rev-vdW-DF2//PBE0-D3(BJ) predicts that the gas-phase reaction Ru(dmpd)2 → Ru(CH3C(CH2)CHC(CH2)CH2) + CH3C(CH2)CH2C(CH2)CH3 (dmpd: 2,4-dimethylpentadienyl) (remark: not checked against measurements) has a reaction enthalpy at 298 K of 402.6 kJ/mol. ωB97M-V//PBE0-D3(BJ) predicts that the gas-phase reaction Ir(allyl)(chd) + H2 → IrH(chd) + propene (chd: 1,3-cyclohexadiene) (remark: not checked against measurements) has a reaction enthalpy at 298 K of 100.7 kJ/mol, a Gibbs energy of reaction at 298 K and 1 bar of 81 kJ/mol, a Gibbs energy of reaction at 500 K and 1 bar of 66 kJ/mol and a Gibbs energy of reaction at 700 K and 1 bar of 53 kJ/mol. CCSD(T)//PBE0-D3(BJ) predicts that the gas-phase reaction Rh(EtCp)(cod) → Rh(EtCp) + cod (cod: 1,5-cyclooctadiene) (remark: not checked against measurements) has a reaction enthalpy at 298 K of 394.4 kJ/mol. ωB97M-V//PBE0-D3(BJ) predicts that the gas-phase reaction As(OiPr)3 + H2O → As(OH)(OiPr)2 + iPrOH (remark: not checked against measurements) has a reaction enthalpy at 298 K of 4.0 kJ/mol, a Gibbs energy of reaction at 298 K and 1 bar of -7 kJ/mol, a Gibbs energy of reaction at 500 K and 1 bar of -16 kJ/mol and a Gibbs energy of reaction at 700 K and 1 bar of -26 kJ/mol. PBE0-D3(BJ) predicts that the gas-phase reaction ZnCl(NHEt) → ZnCl(NH2) + C2H4 (remark: not checked against measurements) has a reaction enthalpy at 298 K of 75.4 kJ/mol and a reaction entropy at 298 K and 1 bar of 147 J/(mol K). optB88-vdW//PBE0-D3(BJ) predicts that the gas-phase reaction Ni(acac)2 → Ni(CH3C(O)CHCO)(acac) + CH3 (acac: acetylacetonate) (remark: not checked against measurements; a ground state's spin is unsure) has a reaction enthalpy at 298 K of 294.4 kJ/mol. r2SCAN-D4//PBE0-D3(BJ) gives the gas-phase reaction FeCp2 + HF → FeCpF + CpH (remark: not checked against measurements) a reaction enthalpy at 298 K of 117.9 kJ/mol. optB88-vdW//PBE0-D3(BJ) predicts that the gas-phase reaction Ti(N(CH3)2)2Cl2 → Ti(N(CH3)2)2Cl + Cl (remark: not checked against measurements) has a reaction enthalpy at 298 K of 459.5 kJ/mol. PBE0-D3(BJ)//ωB97X-D3(BJ) gives the gas-phase reaction Al(CH3CH(CH3)O)(CH3)2 + Si(NH2)4 → Al(CH3)2(NH2) + Si(NH2)3(OCH(CH3)2) (second reactant: a molecular model of an amino group; surface modeled: silicon nitride) (remark: not checked against measurements; the pair has a much lower bound form, so the molecule may stay on the site instead) a reaction enthalpy at 298 K of -3.2 kJ/mol. r2SCAN-D4//PBE0-D3(BJ) predicts that the gas-phase reaction Ir(MeCp)(chd) + H2O → Ir(OH)(chd) + MeCpH (chd: 1,3-cyclohexadiene) (remark: not checked against measurements) has a reaction enthalpy at 298 K of 165.8 kJ/mol. r2SCAN-D4//PBE0-D3(BJ) gives the gas-phase reaction SnMe4 + HF → SnMe3F + CH4 (remark: not checked against measurements) a reaction enthalpy at 298 K of -111.4 kJ/mol. ωB97M-V//PBE0-D3(BJ) predicts that the gas-phase reaction AlH2Me → AlH + CH4 (remark: not checked against measurements) has a reaction enthalpy at 298 K of 107.8 kJ/mol, a Gibbs energy of reaction at 298 K and 1 bar of 75 kJ/mol, a Gibbs energy of reaction at 500 K and 1 bar of 51 kJ/mol and a Gibbs energy of reaction at 700 K and 1 bar of 29 kJ/mol.